We ran GW (G₀W₀@r2SCAN) on Br2GeI in #12 (pressurized to 3 GPa) and found that its calculated electronic band gap is 4.0 eV.

We ran r2SCAN meta-GGA on Ba2PdRuZn in #44 and found that its formation energy is -0.1 eV/atom.

We ran MACE-MPA-0 (machine-learned potential) on BiMg2O6Sc in #146 and found that its bulk modulus B is 142 GPa.

When wurtzite BeTe in P63mc is calculated with PET-MAD-S 1.6 (machine-learned potential), the shear modulus (VRH average) is 36.42 GPa, the Hill Young's modulus EH is 89.25 GPa, the C11 is 107.7 GPa, the C12 is 32.64 GPa, the C13 is 20.92 GPa and the C33 is 123.4 GPa.